Simulation summary

Crystal	Space group	System	Method	Remark	Result
monoclinic HfO2	P2_1/c	Ag_Hf, charge -2, spin 1/2, about C1 symmetry, nucleus: O with 2 Hf at 1.97 to 2.07 Å and 1 Ag at 2.07 Å, 2.07 Å from the atom with the most spin	DD-PBE0 on HSE06 geometries	-	¹⁷O isotropic hyperfine coupling constant -54.9 MHz; anisotropic ¹⁷O hyperfine coupling constant b (A∥ = a + 2b) -18.2 MHz; e²qQ/h for ¹⁷O -2.99 MHz; net unpaired spin inside the atomic Voronoi polyhedron 0.107 electrons
hexagonal GaN	P6_3mc	Ga-site Cd at an a-type TED, Burgers vector 1/3⟨11-20⟩, line along [0001], glide plane (1-100), core structure: 5/7 ring, one defect per 10.4 Å of line	HSE06 on r²SCAN geometries	the same calculation in r2SCAN missed its lab check in Si	binding energy to the dislocation, positive if they attract, Fermi level 51% of the way up the gap, charge 0 at the core and -1 in the bulk 1.57 eV; defect–dislocation binding energy for q = 0, positive for attraction 2.80 eV; defect–dislocation binding energy for q = -1, positive for attraction 1.40 eV
the L10 TiAl(101) / 7 atomic planes of N-terminated rock-salt TiN(111) / L10 TiAl(101) junction	-	listed from the bottom up, matched at 2:4:2 surface cells, strained by up to 4%, close-packed rows parallel, the two leads aligned	DFT (r2SCAN)	an idealized interface	net Bader charge per unit area on the bottom TiAl layer 15.8 e/nm²; net charge per unit area of the TiN from Bader analysis -31.6 e/nm²; net Bader charge per area σ_Bader of the upper TiAl 15.8 e/nm²
non-crystalline In–Ga–Zn oxide with [In]:[Ga]:[Zn] = 1:1:2	-	O atom (bonded to 1 In and 2 Zn at 1.91 to 2.06 Å), sample 7, generated by quenching, no defect introduced	r²SCAN with semicore states	such values missed their lab check; a learned potential made the glass	electric quadrupole coupling constant C_Q of the O-17 nucleus 5.11 MHz
TiN(001)/amorphous SiO2/TiN(001) with an excess of 1.7 O atoms nm⁻²	-	added Al atom (bonded to 2 O at 1.79 to 1.82 Å and 1 Ti at 2.99 Å; 2.0 Å into the amorphous SiO2 from the electrode's outer plane) at Al on N's site (2.0 Å into the amorphous SiO2 from the electrode's outer plane) in a stack	PBEsol ΔSCF on r²SCAN geometries	atoms' shifts narrowly missed their lab check; one small model of the interface; atoms move off their sites; the oxide's binding energies are probably too high	Al 2p XPS peak position in binding energy (E_F = 0, calibrated to one measured peak) 73.66 eV
polar Pca2₁ phase of ZrO2 with 6.25 cat.% Ba and 12.5 cat.% Ta	-	at zero stress, one Zr26Ta4Ba2O64 SQS realization, spatially uniform switching, roles of polar and spacer layers exchanged	HSE06 on r²SCAN+rVV10 geometries	not checked against measurements	energy barrier for polarization reversal 31.0 meV per formula unit
CH2CHCH2-precovered Ru(0001) (2.9 CH2CHCH2 per nm²) with adsorbed H2O	-	in-plane cell area 1.02 nm²	rev-vdW-DF2	-	longest oxygen-hydrogen bond length in the adsorbate 0.99 Å
4H-SiC	P6_3mc	Cl_C–As_Si center, at the hexagonal Si site and the quasi-cubic C site, total magnetic moment 0 μB (charge +2) and 1 μB (charge +1), metastable state of charge +1	HISS	such values missed their lab check	relaxation energy in charge state +2, from the equilibrium geometry of charge state +1 0.82 eV; Huang–Rhys factor S for relaxation in charge state +2 from the geometry of charge state +1 15; energy of the effective phonon mode at charge +2, 1D configuration coordinate for the +2/+1 transition 50 meV; relaxation energy in charge state +1, from the equilibrium geometry of charge state +2 0.49 eV; Huang–Rhys factor S for relaxation in charge state +1 from the geometry of charge state +2 9.7; energy of the effective phonon mode at charge +1, 1D configuration coordinate for the +2/+1 transition 45 meV
lone Cr ad-atom on Nb(110)	-	-	r²SCAN+rVV10	this method missed its lab check on metal adatoms	adatom adsorption energy, E_ads = E(slab+atom) − E(slab) − E(atom) -2.867 eV
free-standing ZrO2 slab (parent phase: polar orthorhombic Pca21, orientation: (100), cation layers: 3)	-	polar axis ∥ c, adsorbate-free	HSE06 on r²SCAN+rVV10 geometries	not checked against measurements; it may have no barrier to the lower form; only metastable; the k-mesh can miss a band edge	electron affinity from the bulk band edge for the surface with the higher vacuum level 3.14 eV; bulk-referenced electron affinity (lower-vacuum-level side) 2.87 eV
monoclinic HfO2(001) between Ti3AlC(001) electrodes	-	Al atom (bonded to 1 F at 1.90 Å and 8 Ti at 2.65 to 3.16 Å; bonded to the added F; 4.1 Å into the electrode from the electrode's outer plane) at interstitial F (4.1 Å into the electrode from the electrode's outer plane) in a stack	r²SCAN ΔSCF	atoms' shifts narrowly missed their lab check; one small model of the interface; the stack's own moments are left out	Al 2p XPS peak position in binding energy (E_F = 0, calibrated to one measured peak) 72.81 eV
Si–O bond cleavage in Si(OSiH3)F2-OSiH3 (a cluster model of SiO2) by F⁻ in aqueous solution	-	plus 6 explicit H2O, etchant conc. 1 M, proceeding associatively	ωB97M-V/C-PCM//B3LYP-D4	this method missed its lab check; in ωB97M-V/SMD it lies below a neighboring minimum, so is no barrier from that side	free energy of the Si–F bond-forming transition state TS1 relative to the isolated reactants at 25 °C 18.0 kJ mol⁻¹
hydroxylated α-Al2O3(0001), with 15.3 bridging OH per nm²	-	band of the O-H stretch of OH bonded to two Al (the higher in wavenumber of 2 such; 2 modes per cell) at the reacting site before the step O-H* + HfBr4 → O-HfBr3* + HBr, 1.4 nm² cell	DFT-PBEsol	such values missed their lab check in r2SCAN+rVV10	intensity-weighted average harmonic wavenumber 3757 cm^-1
interstitial Si near the interface of SiO2 on Si3N4	-	2.3 Å into the amorphous Si3N4 from interface 1, bonded to 2 N at charge +2, bonded to 1 N + 3 Si at charge -2	TASK	one site in one model; includes a wider rearrangement of the stack; the defect moves or rebonds away from this site; not converged with the cell's size; the same calculation in HSE06 missed its lab check	U_eff (q = -1) 0.75 eV
MoO2Cl2* → MoO2Cl* + Cl* on Si-terminated Mo3Si(110) with 8.9 Si/nm² preadsorbed	-	in-plane cell area 1.35 nm²	optB88-vdW//rev-vdW-DF2	the same calculation in rev-vdW-DF2 missed its lab check on clean surfaces' barriers; an adsorbed state may be short-lived; no saddle, as the path falls straight to the products	energy of the highest point on the proposed path relative to the adsorbed reactant 0.18 eV
amorphous In-Ga mixed oxide with a molar In-to-Ga ratio of 1:5	-	O atom (neighbours Ga at 1.83 Å (which has 4 O), Ga at 1.90 Å (5 O), In at 2.11 Å (6 O)), quenched sample no. 5, free of defects, convolved with a 1 eV broadening function, energies calibrated on the observed peak of ZnO	r²SCAN with a full core hole	not checked against measurements; a learned potential made the glass	X-ray absorption cross-section σ at O K-edge peak 1 of 4 0.98 Mb; oxygen K-edge photoabsorption cross section at peak 2 of 4 0.87 Mb; peak absorption cross section σ_peak at the oxygen K edge (3rd peak out of 4) 0.89 Mb; peak absorption cross section σ_peak at the oxygen K edge (4th peak out of 4) 0.49 Mb